Computed values

According to PBE+D3(BJ), Mg2Se3Sn (Immm) has a directionally averaged hole effective mass (harmonic mean) of 0.208 m_e.
At the PET-OMat-S (machine-learned potential) level, CaSi6 (Cmcm) shows a V/N of 18.7 Å³/atom.
According to GGA-PBE, C5MoNb2Ta2 (R-3m) (biaxially strained by +3% in the (0001) plane) has a perpendicular strain ε⊥ along the (0001) normal of -2.272 %.
According to MACE-MPA-0 (machine-learned potential), Zn2SnGeO6 (R3) has a V/N of 10.8 Å³/atom.
In experiments on MgS (Fm-3m), the refractive index is 2.268 (at 589 nm, 298 K). In experiments on MgS (rock salt, Fm-3m), the electronic permittivity is 5.1. According to PBE+D3(BJ), MgS (P3m1) has an average ε∞ of 4.021, a zero-frequency electronic refractive index (directional average) of 2.005 and a birefringence (ne − no) of 0.006.
According to SevenNet-0 (machine-learned potential), BaO2SSn (P4/mmm) has a Hill-averaged shear modulus GH of 53.44 GPa, a Hill Young's modulus EH of 136.2 GPa, an elastic stiffness coefficient c11 of 178.6 GPa, an elastic stiffness coefficient c12 of 104.2 GPa, an elastic stiffness coefficient c13 of 36.32 GPa and an elastic stiffness coefficient c33 of 199.1 GPa.
According to GGA-PBE, a 2D slab of MoTe2 has a VBM depth below vacuum of 4.75 eV.
According to GGA-PBEsol, MoNbCN (P4/mmm) has a calculated bandgap energy of 0.00 eV.
When CaO3Ti (Pnma) is measured, the band gap is 3.62 eV. At the GGA-PBEsol level, tetragonal CaO3Ti (I4/mcm) shows a calculated bandgap energy of 2.30 eV.
According to GGA-PBE, Ge2MgO4Zn (P3m1) has an electron band mass of 1.11 m_e.
At the PBE+U level, 6H-Ba3FeIr2O9 shows a length of lattice vector a of 5.781 angstrom and a unit-cell parameter c of 14.32 angstrom.
According to PBEsol+D3, As2Be2Mg (P-3m1) has an elastic stiffness coefficient c33 of 151.2 GPa, an elastic stiffness coefficient c44 of 26.14 GPa, a Voigt-Reuss-Hill Poisson ratio ν_VRH of 0.248, an isotropic aggregate VP of 5.472 km/s, a polycrystalline shear wave velocity of 3.165 km/s and an elastic-constant Debye temperature TD of 421.0 K.
At the GGA-PBEsol level, ordered In0.5Al1.5O3 (Cm) (biaxially strained by -2.25% in the (100) plane) shows a directionally averaged hole effective mass (harmonic mean) of 2.961 m_e, a strain energy of 10.15 meV per atom and an average of the two in-plane principal stresses (tension taken as positive) of -6.751 GPa.
At the r²SCAN level, Co3RuSi4 (R3) (biaxially strained by +2% in the (0001) plane) shows a calculated bandgap energy of 0.00 eV.
According to MACE-MPA-0 (machine-learned potential), B4Co3Ni5 (Amm2) (external pressure of 4 GPa) has a V/N of 8.6 Å³/atom.
According to GFN1-xTB (tight binding), a 2D slab of ordered WSe1.5S0.5 (remark: without LO-TO splitting) has a top zone-centre optical mode of 401 cm-1.
According to PBE0@PBE, Cd2SnMgS4 (Pmm2) has a calculated minimum vertical band gap of 3.165 eV.
At the SevenNet-l3i5 (machine-learned potential) level, NaTl-type LiZn (Fd-3m) (remark: without LO-TO splitting) shows a top zone-centre optical mode of 388 cm-1.
According to GGA-PBEsol, CGe2Si (P-4m2) (ε_[100] = +1.5%, uniaxial) has a V/N of 16.5 Å³/atom.
At the PET-OMAD-S (machine-learned potential) level, Ba2LaNbS6 (C2/m) shows a V/N of 26.3 Å³/atom.
According to GGA-PBEsol, a sheet of Ge2SSe (+0.5% uniaxial strain in its plane, at right angles to a shortest lattice vector) (remark: doubtful) has a unit-cell edge length b of 4.090 angstrom.
At the rigid-ion Morse (force field) level, GeSi3O8 (Immm) (-0.75% biaxial strain in the (001) plane) shows a strain energy of 2.076 meV per atom and an average of the two in-plane principal stresses (tension taken as positive) of -5.213 GPa.
At the GGA-PBEsol level, Cd4HfO8Sn (P2/m) (biaxially strained by +1% in the (010) plane) shows a directionally averaged hole effective mass (harmonic mean) of 1.607 m_e.
At the r²SCAN level, BaSrHfSnO6 (F-43m) (remark: doubtful) shows a directionally averaged hole effective mass (harmonic mean) of 1.217 m_e.